First-principles data

crystal & case & method & remark & ΔEB(Ta 4f7/2) relative to the substrate line [eV] & Ta 4f7/2 BE shift from the substrate line (initial-state part only) [eV] & final-state component of the Ta 4f7/2 CLS (referenced to the substrate line) [eV] \\
\hline
clean cubic TaN(100) in a distorted geometry & surface Ta atom (bonded to 5 N, and to S of the adsorbate; 0.6 Å below the adsorbate-free surface's top heavy atom) beside reacted SF6 (split into F2S (on Ta) and 4 × F (on Ta)), adsorbed at an areal density of 0.65/nm² & r²SCAN ΔSCF on r²SCAN+rVV10 geometries & its lab check passed, but had no case like this; the thin slab distorts; the surface is metastable, as it has a lower form; the slab is probably too thin, so it may be 0.4 eV off; other products may be lower & -0.34 & -0.46 & 0.12 \\